Computed values

With DFT-r2SCAN, we obtain for Mg5Ga2 on β-Ga2O3 (100) an interface energy of -1.73 J/m².

Calculations on PtSn on diamond(111) with DFT-r2SCAN yield an interface energy of 3.60 J/m².

Calculations on Ta2Se on ZnO(10-10) with DFT-r2SCAN yield an interface energy of 0.36 J/m².

Calculations on V3Si on Si (100), with Te segregation with DFT-r2SCAN yield an interface energy of 1.19 J/m².

With DFT-r2SCAN, we obtain for ZrNi2Ga on Ga2AsP (110) an interface energy of 0.62 J/m².

Calculations on Mg2La on AlN (000-1) with DFT-r2SCAN yield an interface energy of 0.66 J/m².

Calculations on TaIr3 on CdS (0001) with DFT-r2SCAN yield an interface energy of 1.34 J/m².

With DFT-r2SCAN, we obtain for Ti3SiC2 on 4H-SiC (0001) an interface energy of 0.82 J/m².

With DFT-r2SCAN, we obtain for Ti3Cu4 on Si (100) an interface energy of -0.11 J/m².

With DFT-r2SCAN, we obtain for ZrSi on Si (100), with Mo segregation an interface energy of 1.34 J/m².

Calculations on Pt3Si on 6H-SiC (0001) with DFT-r2SCAN yield an interface energy of 0.35 J/m².

With DFT-r2SCAN, we obtain for Ni3Ga on 6H-SiC (000-1) an interface energy of 1.13 J/m².

With DFT-r2SCAN, we obtain for ErSb on AlGaSb2 (001) an interface energy of 0.52 J/m².

With DFT-r2SCAN, we obtain for Zr2Si on Si (110), with La segregation an interface energy of 0.26 J/m².

Calculations on Hf2Si on Si (100), with Zr segregation with DFT-r2SCAN yield an interface energy of 0.79 J/m².

Calculations on SrGe on AlN (0001) with DFT-r2SCAN yield an interface energy of 1.65 J/m².

With DFT-r2SCAN, we obtain for AuGa2 on AlGaN2 (0001) an interface energy of 1.21 J/m².

With DFT-r2SCAN, we obtain for NiSi2 on Si (100), with Cl segregation an interface energy of 0.60 J/m².

Calculations on Sc5Si3 on Si(001), with segregated Zr with DFT-r2SCAN yield an interface energy of 0.59 J/m².

With DFT-r2SCAN, we obtain for YIr2 on Ge(001) an interface energy of 0.37 J/m².

Calculations on Nb3Pb on diamond (111) with DFT-r2SCAN yield an interface energy of 3.25 J/m².

Calculations on TiOs on InGaAs2 (110) with DFT-r2SCAN yield an interface energy of 0.97 J/m².

Calculations on Ni3Ge on 6H-SiC (0001) with DFT-r2SCAN yield an interface energy of 1.14 J/m².

With DFT-r2SCAN, we obtain for RhGa on AlSb (001) an interface energy of 0.36 J/m².